Computed values

an isolated pair of neutral Sc and Rb atoms, lowest electronic state found, relative to the separate atoms | scalar-relativistic MP2 (remark: not checked against measurements) | energy relative to the separated atoms at R = 2.6 Å: 1.226 eV | energy relative to the separated atoms at R = 2.8 Å: 0.946 eV | energy relative to the separated atoms at R = 3 Å: 0.790 eV
gaseous HfCl3(OSiH3)⁻, doublet, anion of: trichloro(siloxo)hafnium | ωB97X-D3(BJ) | Hf partial atomic charge (Hirshfeld): 0.42 e | minimum Hirshfeld charge on a single Cl atom: -0.36 e | highest net charge on an individual chlorine atom from Hirshfeld population analysis: -0.33 e | Hirshfeld charge on the siloxo ligand: -0.39 e | Hirshfeld spin density on Hf: 0.85 | Hirshfeld spin density on each chlorine atom: 0.04
perovskite-type CaTiO3 in which hafnium replaces 7 of the titanium atoms in 8 formula units, one quasi-random structure, cell and atomic positions fully optimized | r2SCAN+rVV10 (remark: not checked against measurements) | ΔE vs. 0.125 CaTiO3 (perovskite) + 0.875 CaHfO3 (perovskite): 35.2 meV per formula unit
Ta(NMe2)5 adsorbed on α-cristobalite SiO2(101) with 4.9 single silanols per nm², coverage 0.61 per nm², reacted: TaC10H31N5 (with H from the surface, on O) | r2SCAN+rVV10 (remark: this method missed its lab check; other products may be lower) | reactive chemisorption energy, gas-phase reference (negative = exothermic): -1.98 eV
CH3C(CH3)O adsorbed on Mo(110) | r2SCAN+rVV10//rev-vdW-DF2 (remark: the same calculation in rev-vdW-DF2 missed its lab check) | chemisorption or physisorption energy (negative if bound): -2.15 eV | energy of formation from CH4(g), H2O(g) and H2(g): 1.08 eV
amorphous In-Ga-Zn oxide (In:Ga:Zn = 1:2:1), O atom (of a hydroxyl; neighbours Ga at 1.87 Å (which has 4 O), In at 2.13 Å (5 O); H at 1.001 Å; 1.0 Å from the defect) at interstitial H (charge +1; as a hydroxyl; nearest metals In at 2.5 Å, Ga at 2.5 Å, In at 2.6 Å, Ga at 3.0 Å and Ga at 3.0 Å) | HSE06 on r2SCAN geometries (remark: such values missed their lab check; a learned potential made the glass; includes a lasting rearrangement of the glass) | ¹⁷O quadrupolar coupling constant C_Q: 7.41 MHz | EFG asymmetry parameter η: 0.47
gaseous Zn(OH)(hfac), name: (hexafluoroacetylacetonato)(hydroxo)zinc | ωB97M-V without VV10//ωB97X-D3(BJ) (remark: not checked against measurements) | mean static electronic polarisability: 14.9 Å³
CH3CH2NHCH3 adsorbed on the Ni/Si-terminated NiSi(111) surface | rev-vdW-DF2 | nearest surface Si distance from adsorbate N: 1.98 Å | length of the C–C bond in the adsorbed state: 1.52 Å | longest C-N bond length in the adsorbate: 1.50 Å
nitrogen substituting for oxygen in amorphous indium gallium zinc oxide (In:Ga:Zn = 3:2:1), O site with d(O–Zn) = 2.01 Å and d(O–In) = 2.04, 2.10 Å in the defect-free cell | HSE06 (relaxed in HSE06) (remark: a learned potential made the glass; not checked against measurements, and a related check on crystals missed; one site in one model) | O vacancy filling energy relative to ½N2 (q = 0 empty, q = -1 filled, EF at the CBM, negative if exothermic): 0.97 eV | O vacancy filling energy relative to ½N2 (q = +2 empty, q = -1 filled, EF at the CBM, negative if exothermic): 0.99 eV
amorphous phase of In-Ga-Zn-O with 2:1:2 cation stoichiometry, H atom (neighbours Zn at 1.72 Å (which has 3 O), Zn at 1.72 Å (3 O), In at 2.34 Å (5 O); nearest O at 2.64 and 2.67 Å) at an O vacancy holding one H (charge +1; as H on metal; the missing O was bonded to 2 In and 2 Zn; nearest metals Zn at 1.8 Å, Zn at 1.9 Å, In at 2.2 Å, In at 2.6 Å and Ga at 3.4 Å) | HSE06 on r2SCAN geometries (remark: such values missed their lab check, which had only other elements; a learned potential made the glass) | ²H NMR quadrupolar coupling parameter C_Q: -0.042 MHz | EFG asymmetry parameter η: 0.81
SiCl3N(C(CH3)(NCH(CH3)2))(CH(CH3)2)* → iPr-amd* + SiCl3* on the Si-terminated CoSi2(111) surface, iPr-amd: N,N'-diisopropylacetamidinate | harmonic transition-state theory on optB88-vdW//rev-vdW-DF2 (remark: the same calculation in rev-vdW-DF2 missed its lab check on barriers; a lower path, on which other bonds change too, may exist) | log10 of the reverse reaction rate per site in s⁻¹ at unit coverages and 300 °C: -18.0 | base-10 logarithm of the reactive sticking coefficient at 300 °C: -20.6
an isolated pair of neutral Mg and W atoms, lowest electronic state found | scalar-relativistic r2SCAN | ΔE from the lowest to the next-lowest electronic configuration found at R = 0.25 Å: 0.25 eV | ΔE from the lowest to the next-lowest electronic configuration found at R = 0.4 Å: 0.61 eV | ΔE from the lowest to the next-lowest electronic configuration found at R = 0.45 Å: 0.08 eV | ΔE from the lowest to the next-lowest electronic configuration found at R = 0.5 Å: 0.03 eV | ΔE from the lowest to the next-lowest electronic configuration found at R = 0.7 Å: 0.91 eV | ΔE from the lowest to the next-lowest electronic configuration found at R = 0.8 Å: 0.51 eV